Calculated properties

According to DFT (PBEsol), wurtzite Al0.83Sc0.17N with Ga on 16.7% of the cation sites (stress-free, one quasi-random Al32Sc8Ga8N48 cell, uniform polarization reversal through the layered hexagonal structure) has a ½ΔP on switching, c-axis component of 124.2 μC/cm2. At the DFT-LDA level, the wurtzite polymorph of AlN ((0001) thin film, in-plane biaxial strain +1%, homogeneous ferroelectric switching along the path through the planar h-BN-like configuration) shows a ½ΔP on switching, c-axis component of 131.0 μC/cm2. According to DFT (PBEsol), Ga-substituted wurtzite Al₀.₈₃Sc₀.₁₇N (50% cation-site substitution) (cell relaxed to zero stress, single Ga₂₄Al₁₆Sc₈N₄₈ SQS, all units switched together via the layered hexagonal phase) has a ½ΔP on switching, c-axis component of 126.0 μC/cm2. At the r²SCAN+rVV10 level, wurtzite GaN with Sc on 37.5% of the cation sites (stress-free, one quasi-random Ga30Sc18N48 cell, uniform polarization reversal through the layered hexagonal structure) shows a ½ΔP on switching, c-axis component of 114.2 μC/cm2, a mean anion displacement between the two polarization states, relative to the cations of 1.164 angstrom and an effective charge of an anion over its travel of -3.02 e. According to DFT-LDA, Gd-substituted wurtzite Al₀.₆₇Sc₀.₃₃N (12.5% cation-site substitution) (cell relaxed to zero stress, single Al₂₆Sc₁₆Gd₆N₄₈ SQS, all units switched together via the layered hexagonal phase) has a ½ΔP on switching, c-axis component of 94.1 μC/cm2. According to DFT (r2SCAN), B-substituted wurtzite AlN (8.33% cation-site substitution) (uniform switching path through layered-hexagonal, (0001) film, ε_biax = 0%, one quasirandom Al₄₄B₄N₄₈ cell) has a ½ΔP on switching, c-axis component of 138.6 μC/cm2. According to DFT-LDA, Sc-doped wurtzite AlN with Sc on 16.7% of cation sites, filling adjacent (0001) planes one after another (σ = 0, Al₄₀Sc₈N₄₈ cell, uniform +P → layered hexagonal → −P switching) has a ½ΔP on switching, c-axis component of 127.7 μC/cm2. According to r²SCAN+rVV10, Mg-substituted wurtzite ZnO (4.17% cation-site substitution) (cell relaxed to zero stress, single Zn₄₆Mg₂O₄₈ SQS, all units switched together via the layered hexagonal phase) has a ½ΔP on switching, c-axis component of 85.1 μC/cm2, a mean anion displacement between the two polarization states, relative to the cations of 1.247 angstrom and an effective charge of an anion over its travel of -2.00 e. At the r²SCAN+rVV10 level, Ga-substituted wurtzite Al₀.₆₇Sc₀.₃₃N (33.3% cation-site substitution) (cell relaxed to zero stress, single Sc₁₆Al₁₆Ga₁₆N₄₈ SQS, all units switched together via the layered hexagonal phase) shows a ½ΔP on switching, c-axis component of 114.6 μC/cm2, a mean anion displacement between the two polarization states, relative to the cations of 1.125 angstrom and an effective charge of an anion over its travel of -3.02 e. According to DFT-LDA, the wurtzite polymorph of GaN ((0001) thin film, in-plane biaxial strain -3%, homogeneous ferroelectric switching along the path through the planar h-BN-like configuration) has a ½ΔP on switching, c-axis component of 150.0 μC/cm2. At the r²SCAN+rVV10 level, Y-doped wurtzite AlN with Y on 16.7% of cation sites, filling adjacent (0001) planes one after another (σ = 0, Al₄₀Y₈N₄₈ cell, uniform +P → layered hexagonal → −P switching) shows a ½ΔP on switching, c-axis component of 125.1 μC/cm2, a mean anion displacement between the two polarization states, relative to the cations of 1.240 angstrom and an effective charge of an anion over its travel of -2.90 e. At the r²SCAN+rVV10 level, Ga-substituted wurtzite Al₀.₆₇Sc₀.₃₃N (50% cation-site substitution) (cell relaxed to zero stress, single Ga₂₄Sc₁₆Al₈N₄₈ SQS, all units switched together via the layered hexagonal phase) shows a ½ΔP on switching, c-axis component of 116.1 μC/cm2, a mean anion displacement between the two polarization states, relative to the cations of 1.159 angstrom and an effective charge of an anion over its travel of -3.01 e.